Computed values

At the HISS level, carbon on the oxygen site near the interface of a-Al<sub>2</sub>O<sub>3</sub> on a-In<sub>3</sub>GaZn<sub>2</sub>O<sub>8</sub> (5.3 Å deep in a-In<sub>3</sub>GaZn<sub>2</sub>O<sub>8</sub>, measured from interface 1) (remark: one site in one model; a metastable level in HSE06; the glass itself may hold the carrier; includes a wider rearrangement of the stack; the same calculation in HSE06 missed its lab check) shows a (+5/+4) charge transition level above the VBM of amorphous In<sub>3</sub>GaZn<sub>2</sub>O<sub>8</sub> of 0.51 eV. According to DFT-r2SCAN, C on O's site near the interface of amorphous HfO2 on amorphous In3GaZn2O8 (0.5 Å into the amorphous In3GaZn2O8 from interface 1) (remark: one site in one model; one charge is only metastable; the glass itself may hold the carrier; includes a wider rearrangement of the stack; the same calculation in HSE06 missed its lab check) has a (+4/+3) charge transition level above the VBM of amorphous In<sub>3</sub>GaZn<sub>2</sub>O<sub>8</sub> of 1.75 eV, a (+2/-2) charge transition level above the VBM of amorphous In<sub>3</sub>GaZn<sub>2</sub>O<sub>8</sub> of 2.02 eV, a (+1/0) charge transition level above the VBM of amorphous In<sub>3</sub>GaZn<sub>2</sub>O<sub>8</sub> of 1.78 eV and a (0/-1) charge transition level above the VBM of amorphous In<sub>3</sub>GaZn<sub>2</sub>O<sub>8</sub> of 1.70 eV.